ordered AlP$_{0.75}$As$_{0.25}$ in Cm, #8, (001) plane strained biaxially by +3.6%, remaining dimensions unchanged
functional: GW (G0W0 from PBE)
calculated minimum direct energy gap: 2.386 eV

InGa4P5 in Imm2, +4.5% uniaxial strain along [100]
functional: DFT-PBE
longest P–neighbour distance in the first coordination sphere: 2.563 Å
average transverse strain: -0.999 %

Al$_2$GaB$_3$N$_6$ in Amm2, #38
functional: PET-OMAD-S+D3(BJ) (machine-learned potential)
ΔE$_f$: -0.77 eV per atom

AgGdGe in P$\bar{6}$2m, #189, biaxial ε$_∥$ = +0.8%, (0001) plane
functional: DFT (LDA)
average DOS within approximately ±0.2 eV of the Fermi level: 0.185 states/eV per atom
spin polarisation near the Fermi level: -17.10 %
maximum local spin moment: 6.934 μ_B

AlNiLa$_2$O$_6$ in P4/mmm, #123
functional: DFT-PBE
remark: doubtful: it includes the strain energy of another functional's geometry
ΔE$_f$: -2.72 eV per atom

ZrHfCN in P3m1, #156
functional: DFT-PBE
ΔE$_f$: -0.80 eV per atom

Mo$_3$S$_4$Se$_2$, sheet
functional: r²SCAN+rVV10
calculated band-gap energy: 1.85 eV

Li$_2$GeWTe$_6$ in R3, #146
functional: DFT-PBEsol
average DOS within approximately ±0.2 eV of the Fermi level: 0.618 states/eV per atom